First-principles data

HSE06 ΔSCF on r2SCAN geometries predicts that a Zn atom (neighbours O at 1.97, 2.00 and 2.04 Å; H at 1.63 Å; nearest metal Zn at 2.67 Å; 1.63 Å from the defect) at an O vacancy holding two H (charge +2; as one H on metal and a hydroxyl; the missing O was bonded to 2 In and 2 Zn; nearest metals Zn at 1.9 Å, Zn at 2.0 Å, In at 2.3 Å, In at 2.7 Å and Ga at 3.5 Å) in low-density a-InGaZnO₄ model with ρ = 5.24 g·cm⁻³ (remark: not checked against measurements; a learned potential made the glass; without the cell's charged background, about 0.2 eV higher per unit of positive charge) has a Zn 2p XPS binding energy shift vs. the mean over Zn atoms in the defect-free film of 0.64 eV.